| Formula | System | Method | Remark | Initial-state In 1s core-level shift (CLS) from the mean In binding energy in the defect-free film [eV] | Initial-state indium 1s core-electron binding energy minus that of the same atom without the defect [eV] |
|---|---|---|---|---|---|
| indium zinc oxide (amorphous, 5 In per 1 Zn) | In atom (bonded to 5 O and 1 H; to 6 O without the defect; 1.98 Å from the defect) at an O vacancy holding one H (charge +1; as H on metal; the missing O was bonded to 3 In; nearest metals In at 1.9 Å, In at 2.0 Å, In at 2.1 Å, In at 3.6 Å and In at 3.7 Å) | r2SCAN meta-GGA | not checked against measurements; a learned potential made the glass; without the cell's charged background, about 0.2 eV higher per unit of positive charge; with the core hole its sign may differ | 0.39 | 0.48 |